{"compound": "hafnon (hafnium(IV) silicate)", "system": "boron-on-silicon substitution neighboring a fluorine-on-oxygen substitution, charge -1, spin 1/2, about Cs symmetry, nucleus: Hf with 7 O at 2.09 to 2.32 Å and 1 F at 2.18 Å, 3.39 Å from the atom with the most spin", "method": "HSE06", "remark": "this charge is never the stable one; the isotropic part lacks core polarization", "hafnium-177 hyperfine interaction tensor eigenvalue closest to zero [MHz]": 27.4, "intermediate-magnitude principal value of the ¹⁷⁷Hf hyperfine tensor [MHz]": 27.8, "¹⁷⁷Hf principal hyperfine coupling constant (largest in magnitude) [MHz]": 31.6}
{"compound": "CH3CH(CH3)OH(ads) → CH3CH(CH3)O(ads) + H(ads) on Mo(110) at a CO precoverage of 10.7 nm⁻²", "system": "A = 1.12 nm²", "method": "rev-vdW-DF2", "remark": "this method missed its lab check on clean surfaces' barriers", "E_TS − E_IS, with the adsorbed reactant as initial state [eV]": 0.86, "saddle-point energy with respect to the gaseous reactant [eV]": 0.62}
{"compound": "hexagonal boron nitride", "system": "carbon-on-nitrogen substitution neighboring an oxygen-on-nitrogen substitution, at the measured lattice, charge 0, atom: O with 3 B at 1.45 to 1.54 Å, part of the defect", "method": "HSE06 ΔSCF on r²SCAN geometries", "remark": "such values missed their lab check", "O 1s binding energy minus that of oxygen substituting for nitrogen in charge state +1 [eV]": -1.45}
{"compound": "SiO2(101) (α-cristobalite, 4.9 single silanols/nm²)", "system": "band of the O-H stretch of weakly hydrogen-bonded OH bonded to Si (the higher in wavenumber of 2 such; one mode per cell) at the reacting site before the step O-SiMe3* + Sn(NMe2)4 → O-Sn(NMe2)3* + SiMe3(NMe2) (earlier: SiMe3(NMe2) binds at O-H and loses NMe2 as HNMe2), simulation cell of 1.6 nm²", "method": "r²SCAN+rVV10", "remark": "not checked against measurements", "infrared band strength per cell for out-of-plane polarisation [km/mol]": 1.1}
{"compound": "In-Zn-O in the amorphous phase (In:Zn at. ratio 5:1)", "system": "In atom (bonded to 5 O; 2.97 Å from the defect) at an O vacancy (charge +2; the missing O was bonded to 4 In; nearest metals In at 2.2 Å, In at 2.2 Å, In at 2.4 Å, In at 2.4 Å and In at 3.0 Å)", "method": "r²SCAN", "remark": "not checked against measurements; a learned potential made the glass; without the cell's charged background, about 0.2 eV higher per unit of positive charge; with the core hole its sign may differ", "initial-state In 1s core-level binding energy shift relative to the In average in the defect-free film [eV]": 0.14, "defect-induced initial-state shift in the In 1s binding energy of the same atom [eV]": 0.08}
{"compound": "a-Ru65W35", "system": "prepared by the melt-quenching technique", "method": "LDA on PBEsol geometries", "remark": "a learned potential made the glass", "g(E_F) [states/(eV atom)]": 0.86}
{"compound": "Pt at the Σ5 (310)[001] symmetric tilt grain boundary in fcc Rh", "system": "one solute atom per 0.91 nm²", "method": "PBEsol", "remark": "the same calculation in r2SCAN missed its lab check", "E_seg,min (from a bulk Rh substitutional site, negative if bound) [eV]": -0.19}
{"compound": "bond-breaking step CO2* → CO* + O* on oxygen-precovered iridium (211), 9.1 O nm⁻²", "system": "A = 1.09 nm²", "method": "optB88-vdW//rev-vdW-DF2", "remark": "the same calculation in rev-vdW-DF2 missed its lab check on clean surfaces' barriers; the layer has a lower arrangement that the search missed; the layer rearranges into a higher form than its reference, and a lower one may exist; the search may have missed a lower arrangement of the layer; it binds differently on the clean surface", "change in transition-state energy from the clean surface, with both energies relative to the gas [eV]": 1.22}
{"compound": "gas-phase ion-pair formation e⁻ + NMe2Pr → nPr⁻ + NMe2⁺ (rearranged) + e⁻", "system": "parent molecule: N,N-dimethylpropylamine", "method": "ωB97M-V//ωB97X-D3(BJ)", "remark": "not checked against measurements", "thermochemical onset at 0 K [eV]": 9.10}
{"compound": "the gas-phase ligand exchange GeH3Cl + AlH3 → GeH4 + AlH2Cl", "method": "CCSD(T)//ωB97X-D3(BJ)", "remark": "not checked against measurements; its basis overbinds saddles with such heavy atoms, so the barrier is probably too low", "ΔH‡(298 K) relative to separated reactants on the singlet surface [kJ mol⁻¹]": -0.4}
{"compound": "wurtzite AlN", "space_group": "P63mc", "system": "C on N's site next to Ca on Al's site, in its lowest form at each charge", "method": "HSE06", "remark": "its two charges lie on unlike sites or axes; not checked against measurements", "(0/-1) charge transition level above the VBM at -1.5% hydrostatic volume change [eV]": 1.397, "(0/-1) charge transition level above the VBM at +1.5% hydrostatic volume change [eV]": 1.342, "ε(0/-1) − E_VBM at -2% biaxial (001) strain [eV]": 1.824, "ε(0/-1) − E_VBM at +2% biaxial (001) strain [eV]": 0.976, "CTL (0/-1) from the valence band edge at -1% strain, [100] uniaxial loading, most favourable orientation [eV]": 1.469, "CTL (0/-1) from the valence band edge at +1% strain, [100] uniaxial loading, most favourable orientation [eV]": 1.323}
{"compound": "pristine GaN(10-10)", "system": "ordered monolayer of the amine C8H19N (R-NH2 → RNH2*, R = octyl), 2.43 molecules/nm², 2 per cell", "method": "BEEF-vdW on rev-vdW-DF2 geometries", "remark": "not checked against measurements; protons moved, so the layer isn't quite the equation's product", "per-molecule reaction energy ΔE_r (from the uncoated surface and gaseous reactant, ΔE_r < 0 favorable) [eV]": -2.02}
{"compound": "amorphous In-Ga-Zn oxide (In:Ga:Zn = 3:2:1)", "system": "O atom (bonded to 2 In and 2 Ga; 3.62 Å from the defect) at interstitial H (charge -1; as a hydroxyl; nearest metals Ga at 2.5 Å, In at 2.7 Å, In at 2.9 Å, In at 2.9 Å and In at 3.0 Å)", "method": "r²SCAN", "remark": "such values missed their lab check; a learned potential made the glass; it may ionize in a larger cell; metals trap two of the electrons, and in HSE06 such forms are almost never as stable as charge +1; includes a lasting rearrangement of the glass", "¹⁷O quadrupole coupling C_Q (eQV_zz/h) [MHz]": 2.27, "EFG asymmetry parameter η": 0.82}
{"compound": "IrAl", "space_group": "Pm-3m", "system": "Ti on Al's site", "method": "r²SCAN", "QTAIM atomic charge q(Ti) [e]": 1.61, "Ti magnetic moment [μB]": 0, "trace of the relaxation volume tensor [Å³]": 3.6, "closest Ti-Ir contact [Å]": 2.61, "closest Ti-Al contact [Å]": 3.00}
{"compound": "mono-H-terminated Si(100)-(2×1) (one H bonded to each dimer atom)", "system": "etch step (*Si)2(*SiH)SiF + HF(g) + H2O(g) → (*Si)2SiF2 + *SiH2 + H2O(g) (HF breaking the Si-Si dimer bond, with H2O as the proton's relay), cell area 1.18 nm²", "method": "transition-state theory on r²SCAN+rVV10", "remark": "this method missed its lab check on barriers", "log10(k/s⁻¹) from the adsorbed state at 25 °C": -5.9, "log10(k/s⁻¹) from the adsorbed state at 250 °C": 1.5}
{"compound": "a-SiO2 on a-InGaZnO4 (model 2)", "system": "O atom (bonded to 1 C at 1.24 Å and 1 Zn at 1.97 Å with an angle of 144°; bonded to the added C; 4.6 Å into the amorphous InGaZnO4 from the interface) at C on O's site with added F (charge +5; 4.4 Å into the amorphous InGaZnO4 from the interface) in a stack", "method": "HSE06", "remark": "one small model of the interface; includes a wider rearrangement of the stack; an unsure alignment; atoms move off their sites", "q_IAO(O) in the ground state [e]": -0.59}
{"compound": "AlHI2* → AlI2* + H* on the Al-terminated NiAl(100) surface", "method": "harmonic transition-state theory on optB88-vdW//rev-vdW-DF2", "remark": "the same calculation in rev-vdW-DF2 missed its lab check on barriers", "log₁₀ of the forward rate constant k_f (s⁻¹) at 200 °C": 9.1, "log₁₀ of the forward rate constant k_f (s⁻¹) at 300 °C": 9.8, "log₁₀ of the forward rate constant k_f (s⁻¹) at 400 °C": 10.2, "log10 γ at 300 °C, γ = reaction probability per gas-surface collision": 0.0}
{"compound": "hydroxyl-covered monoclinic ZrO2(-111) with a bridging OH density of 4.5 × 10¹⁴ cm⁻²", "system": "C atom (bonded to 2 H and 2 C) of intact adsorbed EtCOOH, at a coverage of 0.75/nm²", "method": "HSE06 ΔSCF on r²SCAN+rVV10 geometries", "remark": "not checked against measurements; at best metastable, as a reacted form is lower; a bond of the surface opens", "core-level C 1s binding-energy shift (relative to C bonded to 2 H and 2 C in gaseous EtCOOH) [eV]": -1.19}
{"compound": "wurtzite-type Al0.67Sc0.33N(0001) capacitor with Ti-terminated TiN(111) electrodes at zero bias", "system": "8 cation planes thick, ordered alloy with zigzag chains of the rarer cation, rock-salt TiN strained to fit the film, abrupt single-domain model, with 1/3 H added for each outermost cation at its top interface, at the bottom electrode", "method": "TASK on r²SCAN+rVV10 geometries", "remark": "the same calculation in r2SCAN+rVV10 missed its lab check; the electrode is strained by up to 5.6%; includes any change in the interface's bonding", "change in electron barrier height on polarisation reversal (pointing away from the electrode minus towards it) [eV]": -1.18}
{"compound": "CH3CHCH2* → CH2CHCH2* + H* on Pt(111)", "method": "harmonic transition-state theory on optB88-vdW//rev-vdW-DF2", "remark": "the same calculation in rev-vdW-DF2 missed its lab check on barriers", "log₁₀ of the forward rate constant k_f (s⁻¹) at 200 °C": 4.4, "log₁₀ of the forward rate constant k_f (s⁻¹) at 300 °C": 5.8, "log₁₀ of the forward rate constant k_f (s⁻¹) at 400 °C": 6.8, "log10 of the reverse rate coefficient in s⁻¹ per surface site at 300 °C, for unit coverages of the reacting species": 4.8, "log10 γ at 300 °C, γ = reaction probability per gas-surface collision": -0.1}
{"compound": "SiBrI2* dissociation into SiBrI* + I* on ScSi(010) (Sc/Si termination, c < a < b setting)", "method": "harmonic transition-state theory on r²SCAN+rVV10//rev-vdW-DF2", "remark": "the same calculation in rev-vdW-DF2 missed its lab check on barriers; further bonds break past the saddle", "log₁₀ of the forward rate constant k_f (s⁻¹) at 200 °C": 11.9, "log₁₀ of the forward rate constant k_f (s⁻¹) at 300 °C": 11.9, "log₁₀ of the forward rate constant k_f (s⁻¹) at 400 °C": 12.0, "log10 of the reverse rate coefficient in s⁻¹ per surface site at 300 °C, for unit coverages of the reacting species": 1.4}
{"compound": "step Ru(acac)3* → Ru(CH3C(O)CHC(CH2)O)(acac)2* + H* on the (0001) face of ruthenium precovered by 3.1 C2H5 adsorbates per nm²", "system": "1.59 nm² cell, acac: acetylacetonate", "method": "harmonic transition-state theory on optB88-vdW//rev-vdW-DF2", "remark": "the same calculation in rev-vdW-DF2 missed its lab check on clean surfaces' barriers; may be too fast, as any rise to the separated fragments isn't counted", "log₁₀ of the forward rate constant k_f (s⁻¹) at 200 °C": 8.3, "log₁₀ of the forward rate constant k_f (s⁻¹) at 300 °C": 9.1, "log₁₀ of the forward rate constant k_f (s⁻¹) at 400 °C": 9.7}
{"compound": "m-HfO2(-111), clean surface", "system": "etch step *OH + *OH → *O + H2O(g) (H2O forming from OH and a neighbouring OH; once the site has reacted with 2 HF), cell area 1.31 nm²", "method": "RPBE//r²SCAN+rVV10", "remark": "not checked against measurements; a better way to the gas may need less; other bonds change too; the reference surface relaxed to a lower form", "E_des of the gaseous product [eV]": 1.08}
{"compound": "amorphous TiSi2O6", "system": "one Cl2 molecule", "method": "transition-state theory on rev-vdW-DF2 on r²SCAN+rVV10 geometries", "remark": "not checked against measurements; a learned potential made the glass; for the intact gas, which may also react with the glass; uncertain by an order of magnitude or more; a real film may be far more permeable; in some cells counted from a lower form of the glass, or a lower path may be missing", "log10 of the permeation coefficient in mol/(m·s·Pa) (low-pressure limit, 200 °C, median of 5 cells)": -37.2, "log10 of the permeation coefficient in mol/(m·s·Pa) (low-pressure limit, 400 °C, median of 5 cells)": -31.0, "log10 of the permeation coefficient in mol/(m·s·Pa) (low-pressure limit, 900 °C, median of 5 cells)": -24.5}